crystal, space group, system, method, distance from Nb to C (the nearest C among the neighbors of Nb and of its starting site) [Å], stretching force constant between Nb and C (the nearest C among the neighbors of Nb and of its starting site) [eV/Å²], distance from Nb to Si (the 2 nearest Si among the neighbors of Nb and of its starting site) [Å], stretching force constant between Nb and Si (the 2 nearest Si among the neighbors of Nb and of its starting site) [eV/Å²], distance from Nb to Si (the 3rd nearest Si among the neighbors of Nb and of its starting site) [Å], stretching force constant between Nb and Si (the 3rd nearest Si among the neighbors of Nb and of its starting site) [eV/Å²]
4H-SiC, "P63mc, no. 186", "niobium incorporated on the carbon sublattice, 4H phase, Nb displaced from the quasi-cubic C site on relaxation, +2 charge state with 1 unpaired spin", r2SCAN, 2.30, 8.6, 2.34, 15.3, 2.35, 11.6